Pb2SeTe [#129], +2.4% biaxial (001) strain at constant perpendicular cell length
functional: PBEsol
lowest optical phonon at the zone centre (negative if imaginary): -50.86 cm⁻¹